Crystal, Case, Functional, Remark, Result
"CH₂NCCH adsorbed on the Al/Cu-terminated (001) surface of η2-CuAl, indexed with b < c < a", -, detailed balance with unit sticking on RPBE//rev-vdW-DF2, the same calculation in rev-vdW-DF2 missed its lab check on binding energies, log10 of the desorption rate constant in s⁻¹ (200 °C) -8.0; log10 of the desorption rate constant in s⁻¹ (300 °C) -3.3; log10 of the desorption rate constant in s⁻¹ (400 °C) -0.1
Al(acac)I2 adsorbed on Al/Cu-terminated θ-CuAl2(101), acac: acetylacetonate, detailed balance with unit sticking on rev-vdW-DF2, "this method missed its lab check on binding energies; some starts fell apart, so it may be short-lived", log10 of the desorption rate constant in s⁻¹ (200 °C) 7.9; log10 of the desorption rate constant in s⁻¹ (300 °C) 10.0; log10 of the desorption rate constant in s⁻¹ (400 °C) 11.4
Al(N(CH3)2)2(CH3) adsorbed on Al-terminated γ-TiAl(110), -, detailed balance with unit sticking on rev-vdW-DF2, this method missed its lab check on binding energies, log10 of the desorption rate constant in s⁻¹ (300 °C) -2.2; log10 of the desorption rate constant in s⁻¹ (400 °C) 1.1
cyclic adsorbate cyclo[CH(CH₃)CH₂CH₂CH₂CH₂] on an Ir(100) slab, -, detailed balance with unit sticking on rev-vdW-DF2, this method missed its lab check on binding energies, log10 of the desorption rate constant in s⁻¹ (200 °C) 7.7; log10 of the desorption rate constant in s⁻¹ (300 °C) 9.2; log10 of the desorption rate constant in s⁻¹ (400 °C) 10.3
AlH₃ on Pt(111), -, detailed balance with unit sticking on r²SCAN+rVV10//rev-vdW-DF2, the same calculation in rev-vdW-DF2 missed its lab check on binding energies, log10 of the desorption rate constant in s⁻¹ (200 °C) -27.7; log10 of the desorption rate constant in s⁻¹ (300 °C) -20.1; log10 of the desorption rate constant in s⁻¹ (400 °C) -14.7
SiF4 adsorbed on Si-terminated Mo5Si3(110), -, detailed balance with unit sticking on rev-vdW-DF2, this method missed its lab check on binding energies, log10 of the desorption rate constant in s⁻¹ (200 °C) 12.9; log10 of the desorption rate constant in s⁻¹ (300 °C) 13.2; log10 of the desorption rate constant in s⁻¹ (400 °C) 13.3
adsorbed AlH₂(Me-amd) on copper (111), "Me-amd: N,N'-dimethylacetamidinate", detailed balance with unit sticking on r²SCAN+rVV10//rev-vdW-DF2, "the same calculation in rev-vdW-DF2 missed its lab check on binding energies; some starts fell apart, so it may be short-lived", log10 of the desorption rate constant in s⁻¹ (200 °C) 1.9; log10 of the desorption rate constant in s⁻¹ (300 °C) 4.9; log10 of the desorption rate constant in s⁻¹ (400 °C) 7.0
Al(CH3CH(CH2)CH3)2(MeCp) adsorbed on Al-terminated D023-ZrAl3(110), -, detailed balance with unit sticking on r²SCAN+rVV10//rev-vdW-DF2, the same calculation in rev-vdW-DF2 missed its lab check on binding energies, log10 of the desorption rate constant in s⁻¹ (200 °C) 5.6; log10 of the desorption rate constant in s⁻¹ (300 °C) 8.0; log10 of the desorption rate constant in s⁻¹ (400 °C) 9.6
surface-bound CH₃C(CH₃)NCHCH₂ on aluminum-terminated Ni₂Al₃(101̄1), -, detailed balance with unit sticking on r²SCAN+rVV10//rev-vdW-DF2, the same calculation in rev-vdW-DF2 missed its lab check on binding energies, log10 of the desorption rate constant in s⁻¹ (200 °C) -11.7; log10 of the desorption rate constant in s⁻¹ (300 °C) -6.2; log10 of the desorption rate constant in s⁻¹ (400 °C) -2.3
cyclo[C(CH2)CHCHCHCH] adsorbed on Rh(100), -, detailed balance with unit sticking on r²SCAN+rVV10//rev-vdW-DF2, the same calculation in rev-vdW-DF2 missed its lab check on binding energies, log10 of the desorption rate constant in s⁻¹ (200 °C) -30.0; log10 of the desorption rate constant in s⁻¹ (300 °C) -21.5; log10 of the desorption rate constant in s⁻¹ (400 °C) -15.6
Al(CH2CHCH2)(C2H5)2 adsorbed on Al-terminated NiAl(100), -, detailed balance with unit sticking on optB88-vdW//rev-vdW-DF2, "the same calculation in rev-vdW-DF2 missed its lab check on binding energies; some starts fell apart, so it may be short-lived", log10 of the desorption rate constant in s⁻¹ (200 °C) -11.0; log10 of the desorption rate constant in s⁻¹ (300 °C) -5.7; log10 of the desorption rate constant in s⁻¹ (400 °C) -1.9
RuF₄/RuAl(110) with mixed Al/Ru termination, -, detailed balance with unit sticking on optB88-vdW//rev-vdW-DF2, "the same calculation in rev-vdW-DF2 missed its lab check on binding energies; some starts fell apart, so it may be short-lived", log10 of the desorption rate constant in s⁻¹ (200 °C) -38.6; log10 of the desorption rate constant in s⁻¹ (300 °C) -28.6; log10 of the desorption rate constant in s⁻¹ (400 °C) -21.7
Co(iPr-dad)2 adsorbed on Co/Si-terminated CoSi2(110), "iPr-dad: 1,4-diisopropyl-1,4-diazabutadiene", detailed balance with unit sticking on rev-vdW-DF2, this method missed its lab check on binding energies, log10 of the desorption rate constant in s⁻¹ (200 °C) 3.9; log10 of the desorption rate constant in s⁻¹ (300 °C) 6.8; log10 of the desorption rate constant in s⁻¹ (400 °C) 8.8
adsorbed TiF₃ on Si–Ti-terminated C54-TiSi₂(131) (lattice constants ordered a < b < c), -, detailed balance with unit sticking on RPBE//rev-vdW-DF2, the same calculation in rev-vdW-DF2 missed its lab check on binding energies, log10 of the desorption rate constant in s⁻¹ (200 °C) -13.8; log10 of the desorption rate constant in s⁻¹ (300 °C) -8.3; log10 of the desorption rate constant in s⁻¹ (400 °C) -4.5
Ti(CH3)2Cp2 adsorbed on N/Ti-terminated TiN(100), -, detailed balance with unit sticking on r²SCAN+rVV10//rev-vdW-DF2, the same calculation in rev-vdW-DF2 missed its lab check on binding energies, log10 of the desorption rate constant in s⁻¹ (200 °C) 6.4; log10 of the desorption rate constant in s⁻¹ (300 °C) 8.2; log10 of the desorption rate constant in s⁻¹ (400 °C) 9.5
Mo(C₆H₆)₂ on Mo(321), -, detailed balance with unit sticking on optB88-vdW//rev-vdW-DF2, "the same calculation in rev-vdW-DF2 missed its lab check on binding energies; an adsorbate's ring lies on the surface, and has nearly left its metal", log10 of the desorption rate constant in s⁻¹ (200 °C) -37.8; log10 of the desorption rate constant in s⁻¹ (300 °C) -28.3; log10 of the desorption rate constant in s⁻¹ (400 °C) -21.6
SiI₃N(C(CH₃)(NCH₃))(CH₃) adsorbed on Ni/Si-terminated NiSi(010) (axes b < a < c), -, detailed balance with unit sticking on r²SCAN+rVV10//rev-vdW-DF2, "the same calculation in rev-vdW-DF2 missed its lab check on binding energies; a lower, chelated state may have been missed", log10 of the desorption rate constant in s⁻¹ (200 °C) -2.8; log10 of the desorption rate constant in s⁻¹ (300 °C) 1.4; log10 of the desorption rate constant in s⁻¹ (400 °C) 4.3
HfCp2Cl2 adsorbed on Hf/N-terminated HfN(100), -, detailed balance with unit sticking on optB88-vdW//rev-vdW-DF2, the same calculation in rev-vdW-DF2 missed its lab check on binding energies, log10 of the desorption rate constant in s⁻¹ (200 °C) -3.5; log10 of the desorption rate constant in s⁻¹ (300 °C) 0.1; log10 of the desorption rate constant in s⁻¹ (400 °C) 2.6
Co(acac)2* on Al/Co-terminated CoAl(110), acac: acetylacetonate, detailed balance with unit sticking on r²SCAN+rVV10//rev-vdW-DF2, "the same calculation in rev-vdW-DF2 missed its lab check on binding energies; the energy of spin polarization is rev-vdW-DF2's; the program warned about an electronic state; may be bound too weakly, as this method favours another spin; the slab's lower magnetic state isn't used", log10 of the desorption rate constant in s⁻¹ (200 °C) -13.4; log10 of the desorption rate constant in s⁻¹ (300 °C) -7.1; log10 of the desorption rate constant in s⁻¹ (400 °C) -2.6
HCHO/Ti₅Si₃(0001) with mixed Si/Ti termination, -, detailed balance with unit sticking on optB88-vdW//rev-vdW-DF2, the same calculation in rev-vdW-DF2 missed its lab check on binding energies; the program warned about an electronic state, log10 of the desorption rate constant in s⁻¹ (200 °C) -15.5; log10 of the desorption rate constant in s⁻¹ (300 °C) -9.8; log10 of the desorption rate constant in s⁻¹ (400 °C) -5.8
SiClF3 adsorbed on Si-terminated HfSi(210) (axes b < c < a), -, detailed balance with unit sticking on r²SCAN+rVV10//rev-vdW-DF2, the same calculation in rev-vdW-DF2 missed its lab check on binding energies, log10 of the desorption rate constant in s⁻¹ (200 °C) 10.7; log10 of the desorption rate constant in s⁻¹ (300 °C) 11.5; log10 of the desorption rate constant in s⁻¹ (400 °C) 12.1
CH3C(CH2)OH adsorbed on W(110), -, detailed balance with unit sticking on RPBE//rev-vdW-DF2, the same calculation in rev-vdW-DF2 missed its lab check on binding energies, log10 of the desorption rate constant in s⁻¹ (200 °C) 9.1; log10 of the desorption rate constant in s⁻¹ (300 °C) 10.7; log10 of the desorption rate constant in s⁻¹ (400 °C) 11.8
Sc(Me-amd)3 adsorbed on Sc/Si-terminated ScSi(010) (axes c < a < b), "Me-amd: N,N'-dimethylacetamidinate", detailed balance with unit sticking on rev-vdW-DF2, this method missed its lab check on binding energies, log10 of the desorption rate constant in s⁻¹ (200 °C) -19.2; log10 of the desorption rate constant in s⁻¹ (300 °C) -11.8; log10 of the desorption rate constant in s⁻¹ (400 °C) -6.7